Computed values

* Y2Ge3N4O3 in P-421m, (100) surface, 3.9 Å film: GW (G₀W₀@r2SCAN) computed smallest direct gap 4.231 eV
* CuNbSe2(11-20) slab in P6_3mc, 7.0 Å thick: BEEF-vdW vacuum work function 4.78 eV
* InCu in P6_3/mmc, neutral Cu-on-In antisite, 24-atom supercell, Cu-rich conditions: r2SCAN (remark: doubtful) formation energy 0.46 eV
* TaGe2 in P3212, Co substituting for Ge, 1 in 18: SOGGA (remark: doubtful: it includes the strain energy of another functional's geometry) substitution energy E_sub 0.89 eV
* CaCu2SiS4 in I-42m, Pd substituting for Cu, 1 in 8: HSE06 (remark: doubtful) computed width of the largest electronic gap close to E_F 1.386 eV
* TaZrC2 in P4/nmm: PBEsol mean atomic volume 11.8 Å^3/atom
* NiBa3O4 in R-3c, Re-for-Ni substitution, substitution level 1/4: HSE06 computed width of the largest electronic gap close to E_F 0.911 eV, computed energy gap between occupied and unoccupied states 0.842 eV, net μ_spin per cell 7 μ_B, maximum spin magnetic moment on a single atom 1.553 μ_B
* Au3NbZr4 in P4/mmm, Sc-for-Nb substitution, substitution level 1/4: PBEsol DOS within ~0.4 eV of E_F 1.148 states/eV per atom
* Mg2Si3O8 in C2/m, (110) surface, 14.2 Å film: r2SCAN-L E_vac − E_CBM 2.58 eV
* Hg4Mg4SeSTe6 in Cm: r2SCAN-L (remark: doubtful: it includes the strain energy of another functional's geometry) formation energy -0.58 eV/atom
* B1 tantalum carbide(001) slab, 11.1 Å thick: LDA DOS within ~0.2 eV of E_F 0.340 states/eV per atom
* wurtzite zinc oxide in P6_3mc, Rh-for-Zn substitution, substitution level 1/18: optPBE-vdW substitution energy E_sub 4.15 eV
* Ti8Si2C3N3 in P-3m1, Sn-for-Si substitution, x_Sn = 16.7%: OFR2 DOS within ~0.4 eV of E_F 0.339 states/eV per atom
* PtPd3Ga4 in R3: WC DOS within ~0.4 eV of E_F 0.264 states/eV per atom
* NbTa2Sc3C6 in C2/m: SevenNet-l3i5 (machine-learned potential) (remark: without LO-TO splitting) highest optical phonon frequency at Γ 679 cm^-1
* Mg2CuAl in P63/mmc: vdW-DF (remark: doubtful: it includes the strain energy of another functional's geometry) formation energy -0.10 eV/atom